First-principles data

Calculations on a C atom (in C5H13AlO; bonded to 3 H and Al; one of 2 alike) of reacted AlMe2(OiPr) (inserted into a surface Si-O bond) on dried amorphous SiO2, with strained, exposed Si and 1.4 free OH per nm² (coverage 0.69 per nm²) with PBEsol ΔSCF on r²SCAN+rVV10 geometries (remark: not checked against measurements; one small patch, and a learned potential made the glass; the surface is metastable, as it has a lower form; other products may be lower) yield a C 1s binding energy shift relative to C bonded to 3 H and Al in gas-phase AlMe2(OiPr) of -0.66 eV.